Computed values

Task: estimate the r²SCAN+rVV10 result for KNaZn2H2Te2 (P21/m).
Answer: calculated density 3.86 g/cm^3 and cohesive energy (E_coh) 2.44 eV/atom

Task: estimate the r²SCAN+rVV10 result for AgMgPS4 (No. 33).
Answer: modulus of rigidity (G) 15 GPa and Young's modulus E 39 GPa